CaIn2TiO6 (R3) by r²SCAN => atomic volume 12.4 Å^3/atom
La2Ir3CuGa4 (P-4m2) by r²SCAN => atomic volume 18.9 Å^3/atom
V2MnPd6 (C2/m) by r²SCAN => atomic volume 14.7 Å^3/atom
TlRa2BiO6 (I4/m) by r²SCAN => atomic volume 16.4 Å^3/atom
BaNi5Si3 (Cmcm) by r²SCAN => atomic volume 14.6 Å^3/atom
CaY3Cu4 (R-3m) by r²SCAN => atomic volume 20.9 Å^3/atom
BaIn4Ga2 (Cmmm) by r²SCAN => atomic volume 26.5 Å^3/atom
Fr2PoCl6 (Fm-3m) by r²SCAN+rVV10 => atomic volume 32.9 Å^3/atom
Fe6Ga2C (P4/mmm) by r²SCAN => atomic volume 11.6 Å^3/atom
LaPd7 (Fm-3m) by r²SCAN => atomic volume 16.6 Å^3/atom
AgSCl (Cm) by r²SCAN+rVV10 => atomic volume 22.7 Å^3/atom
C14H12N2O4SZn (P-1) by r²SCAN+rVV10 => atomic volume 9.4 Å^3/atom